Calculated properties

r²SCAN run on Li2Ga3N3H2 in R3m, temperature: 300 finished: lattice thermal conductivity along the c axis at 300 K (BTE, r2SCAN) = 1.80 W/mK
r²SCAN run on tetragonal ordered BeTe0.5Se0.5 in No. 115, temperature: 300 finished: lattice thermal conductivity along the c axis at 300 K (BTE, r2SCAN) = 37.66 W/mK